DFT results

MgZn2F6 in P-31m / DFT-r2SCAN / shortest Mg–F distance: 2.02 Å / shortest Zn–F distance: 2.03 Å
Ca3Mg3Zn8 in Immm / DFT-r2SCAN (remark: metallic, and in good metals electrons carry most of the heat) / bulk modulus divided by modulus of rigidity: 1.76 / longitudinal wave speed c_L: 4.62 km/s / transverse acoustic velocity: 2.62 km/s / average sound velocity: 2.92 km/s / T_D: 319 K / minimal lattice thermal conductivity (k_min): 0.74 W/(m K)